DFT results

formula & space group & functional & theoretical density [g/cm^3] & mean nearest-neighbor separation [angstrom] & unit-cell parameter a [angstrom] & length of lattice vector b [angstrom] & c [angstrom] & β (conventional cell) [degrees] \\
\hline
In$_{2}$AlAsSb$_{2}$ & Pm & GGA-PBE & 4.983 & 2.669 & 7.779 & 4.476 & 11.01 & 90.08 \\